Computed values

r2SCAN+rVV10//rev-vdW-DF2 gives AlH adsorbed on the Ir(111) surface (remark: the same calculation in rev-vdW-DF2 missed its lab check) a formation energy (against Al(s) and H2(g)) of -1.85 eV.
rev-vdW-DF2 gives atomic B adsorbed on W(110) (remark: this method missed its lab check) a formation energy (against BH3(g) and H2(g)) of -1.21 eV.
DFT (r2SCAN) predicts that F interstitial in low-density amorphous InGaZnO4 (5.24 g/cm³) (site of a twofold-coordinated fluoride anion at charge -1, F–Zn distances of 1.96 and 1.98 Å, Fermi energy at the conduction band edge, with respect to ½F2) (remark: a learned potential made the glass; not checked against measurements; one site in one model) has a formation energy (charge -1) of -3.45 eV.
r2SCAN+rVV10//rev-vdW-DF2 predicts that Cp adsorbed on Mo(111) (remark: the same calculation in rev-vdW-DF2 missed its lab check) has a formation energy (against CH4(g) and H2(g)) of 4.16 eV.
r2SCAN+rVV10//rev-vdW-DF2 gives Mo(NH2)I3 on β-Mo2N(001) with both Mo and N atoms in the terminating layer (remark: the same calculation in rev-vdW-DF2 missed its lab check; the program warned about an electronic state; close to its periodic image, so may depend on the cell's size; some starts fell apart, so it may be short-lived) a formation energy (against Mo(s), HI(g), NH3(g) and H2(g)) of -7.39 eV.
optB88-vdW//rev-vdW-DF2 gives NH on Si-terminated Mo3Si(110) (remark: the same calculation in rev-vdW-DF2 missed its lab check) a formation energy (against NH3(g) and H2(g)) of -0.42 eV.
RPBE//rev-vdW-DF2 gives CCHCH2CCCH2CH2CHO adsorbed on the Ru(0001) surface (remark: the same calculation in rev-vdW-DF2 missed its lab check) a formation energy (against CH4(g), H2O(g) and H2(g)) of 9.78 eV.
hybrid DFT (HSE06) gives a single H2O inserted into amorphous In-Ga-Zn oxide (3:2:1 cation ratio) as an intact molecule or an OH pair (at a site beside a void where it rests at charge 0 as two hydroxyls, with O bonded to Ga at 1.88 Å, In at 2.24 Å, and O bonded to Ga at 1.98 Å, In at 2.19 Å, In at 2.37 Å, Fermi level at the conduction band minimum, against water vapour) (remark: a learned potential made the glass; not checked against measurements, and a related check on crystals missed; without dispersion; one site in one model) a formation energy (charge 0) of -1.05 eV.